PBEsol predicts that ZrTi₄N₅ (C2/m, monoclinic) has a formation energy of -1.9 eV per atom.
r²SCAN+D3(BJ) predicts that Bi₃SbSeTe₅ (Cm, monoclinic) (remark: doubtful: it includes the strain energy of another functional's geometry) has a formation energy of -0.2 eV per atom.
PBEsol+D3(BJ) predicts that InGa5Te6 (Cm) (remark: doubtful: it includes the strain energy of another functional's geometry) has a formation energy of -0.2 eV per atom.
LAK gives HfWN2 (P-6m2) (remark: doubtful: it includes the strain energy of another functional's geometry) a formation energy of -0.9 eV per atom.
PBE+D3(BJ) gives W2MoS6 (Cm) a formation energy of -1.0 eV per atom.
revPBE predicts that Ge₅C₃ (P4̄3m, cubic) has a formation energy of 0.6 eV per atom.
SevenNet-l3i5 (machine-learned potential) gives a sheet of HfZrTi2Se8 (P2/m) (1 layer) (remark: doubtful: it includes the strain energy of another functional's geometry) a formation energy of -1.2 eV per atom.
PBEsol predicts that Ge₃C (R3m, rhombohedral) has a formation energy of 0.6 eV per atom.
rSCAN predicts that Ir₂PdZnB₂ (Cc, monoclinic) (remark: doubtful: it includes the strain energy of another functional's geometry) has a formation energy of -0.3 eV per atom.
PET-MAD-S 1.6 (machine-learned potential) predicts that Al₄In₂P₂As₃Sb (Cm, monoclinic) has a formation energy of -0.5 eV per atom.
r2SCAN predicts that an ultrathin sheet of Sb₂Se₃ (remark: doubtful: it includes the strain energy of another functional's geometry) has a formation energy of -0.2 eV per atom.
r²SCAN+D3(BJ) gives an ultrathin sheet of ZrPtS₂Se₂ (Pm, monoclinic) (layer number N = 1) a formation energy of -0.9 eV per atom.
PBE gives Hf₂TiC₃ (P3̄m1, trigonal) a formation energy of -0.9 eV per atom.
PBEsol gives Hf₃C₂N (Immm, orthorhombic) a formation energy of -1.4 eV per atom.
rVV10 gives 3R-MoSe₂ (remark: doubtful: it includes the strain energy of another functional's geometry) a formation energy of -0.5 eV per atom. In experiments on MoSe2 (P63/mmc), the formation enthalpy is -234.4 kJ/mol (298 K, fluorine combustion calorimetry).
PBE predicts that Li₄Si₂PN₃ (Amm2, orthorhombic) (remark: doubtful: it includes the strain energy of another functional's geometry) has a formation energy of -0.2 eV per atom.
MACE-MPA-0 (machine-learned potential) predicts that C11b NbSi₂ (I4/mmm, tetragonal) has a formation energy of -0.5 eV per atom. Measurements on NbSi2 (P6222) find a formation enthalpy of -32.1 kcal/mol, or -0.464 eV/atom (298 K).
PBE gives Al₆As₂PSb₃ (Cm, monoclinic) a formation energy of -0.3 eV per atom.
r²SCAN+D4 gives CsNC (Amm2) a formation energy of -0.4 eV per atom. In experiments on CsNC (Pm-3m), the formation enthalpy is -27 kcal/mol (298 K).
PBEsol predicts that Ga2AlInO6 (Cm) (remark: doubtful: it includes the strain energy of another functional's geometry) has a formation energy of -2.1 eV per atom.
PBE predicts that VCrTe₃ (R3̄, rhombohedral) has a formation energy of -0.2 eV per atom.
r2SCAN predicts that GaAl₅Sb₂As₄ (Pmm2, orthorhombic) has a formation energy of -0.5 eV per atom.
PET-MAD-S 1.6 (machine-learned potential) predicts that LuScAsP (I-4m2) has a formation energy of -1.7 eV per atom.
r2SCAN gives MnFeAs (P6̄2m, hexagonal) (remark: doubtful: it includes the strain energy of another functional's geometry) a formation energy of -0.2 eV per atom.
MACE-MPA-0 (machine-learned potential) predicts that ScGa₃O₆ (R3, rhombohedral) has a formation energy of -2.4 eV per atom.
MACE-MPA-0 (machine-learned potential) gives SiGeO₄ (P1, triclinic) a formation energy of -2.3 eV per atom.
LAK gives Hf₂SnS₃Se₃ (Cm, monoclinic) (remark: doubtful: it includes the strain energy of another functional's geometry) a formation energy of -1.2 eV per atom.
PBE predicts that WRuO₄ (P4̄2₁m, tetragonal) (remark: doubtful: it includes the strain energy of another functional's geometry) has a formation energy of -1.6 eV per atom.
SevenNet-0 (machine-learned potential) gives Bi₂ScAlO₆ (I4/m, tetragonal) a formation energy of -2.2 eV per atom.
PBE predicts that Al₃GaP₃As (Amm2, orthorhombic) has a formation energy of -0.5 eV per atom.
PBE predicts that YSc₄N₅ (I4/m, tetragonal) has a formation energy of -1.8 eV per atom.
PBE gives CoNiCu₂ (Pmm2, orthorhombic) a formation energy of 0.1 eV per atom.